We ran HSE06 hybrid DFT on vacant O site near the boundary between non-crystalline Al₂O₃ and non-crystalline InGaZnO₄ (interface 2, depth 5.1 Å into a-Al₂O₃, 3 aluminum neighbors) (remark: one site in one model; one charge is only metastable; includes a wider rearrangement of the stack; not converged with the cell's size; a lower structure may be missing; this method missed its lab check) and found that its (+2/+1) charge transition level above the a-InGaZnO₄ VBM is 4.88 eV, its trap level (+2/+1) below E_C of a-InGaZnO₄ is -2.25 eV, its (+2/+1) charge transition level above the a-Al₂O₃ VBM is 4.57 eV, its trap level (+2/+1) below E_C of a-Al₂O₃ is 0.87 eV, its (+2/0) charge transition level above the a-InGaZnO₄ VBM is 3.99 eV and its trap level (+2/0) below E_C of a-InGaZnO₄ is -1.37 eV.
When vacant O site near the boundary between non-crystalline SiO₂ and non-crystalline InGaZnO₄ (1.3 Å from interface 1 on the amorphous InGaZnO₄ side) is calculated with HISS (remark: one site in one model; one charge is only metastable; the glass itself may hold the carrier; a lower structure may be missing; the same calculation in HSE06 missed its lab check), the (+2/+1) charge transition level above the a-InGaZnO₄ VBM is 4.04 eV.